Computed values

Calculations on Bi₂ZnRb₂Cs₂ (space group R3̄m, #166) with r2SCAN+rVV10 yield a volume of 51 Å³ per atom.

Calculations on ScNaFr₂Cl₆ (space group Fm3̄m, #225) with r2SCAN+rVV10 yield a volume of 29 Å³ per atom.

With r2SCAN, we obtain for Nb₄Ta₂Ba₇O₂₁ (space group R3̄m, #166) a volume of 14 Å³ per atom.

Calculations on BaFe₂P₂O₈ (space group P1, #1) with r2SCAN+U yield a volume of 12 Å³ per atom.

With r2SCAN+rVV10, we obtain for (PCl6)(P5N4Cl12) (space group P21/m) a volume of 24 Å³ per atom.

With r2SCAN, we obtain for Ga₃PdCa₃Si₂ (space group P6̄2m, #189) a volume of 20 Å³ per atom.

Calculations on Al₂La₃Ge₂ (space group Immm, #71) with r2SCAN yield a volume of 26 Å³ per atom.

Calculations on ScMgAl (space group P63/mmc) with r2SCAN yield a volume of 21 Å³ per atom.